Simulation summary

trigonal Cd5HgS4Se2 [P-3m1] by PET-OMAD-S (machine-learned potential) → formation energy -0.43 eV atom⁻¹
orthorhombic Ti3GaC [Cmcm] by AM05 (remark: doubtful: it includes the strain energy of another functional's geometry) → formation energy -0.71 eV atom⁻¹
monoclinic BiSbSeTe2 [P2/m] by SCAN+rVV10 → formation energy -0.19 eV atom⁻¹
SrCd2O3 [Immm] by MACE-MPA-0 (machine-learned potential) → formation energy -1.67 eV atom⁻¹
HgZn3S3Se [R3m] by DFT-HSE06 → formation energy -0.75 eV atom⁻¹
orthorhombic ZrGa2 [Cmcm] by LAK (remark: doubtful: it includes the strain energy of another functional's geometry) → formation energy -0.45 eV atom⁻¹
monoclinic Rb3Bi3Te2SSe3 [Cm] by r²SCAN+D3(BJ)-ATM (remark: doubtful: it includes the strain energy of another functional's geometry) → formation energy -0.85 eV atom⁻¹
RePt8 [I4/mmm] by rev-vdW-DF2 → formation energy -0.06 eV atom⁻¹